DFT results

crystal	symmetry	system	theory	result
triclinic Ti3Au3Zn3Al2Ga	P-1	ordered P-1 structure with 44% unlike-atom pairs	HSE06	calculated band gap 0.00 eV
monoclinic Au2CuSn4	C2/m	at a pressure of 0.5 GPa	r²SCAN	longest distance from Sn to its first shell of neighbours 3.372 Å; change in volume -0.667 %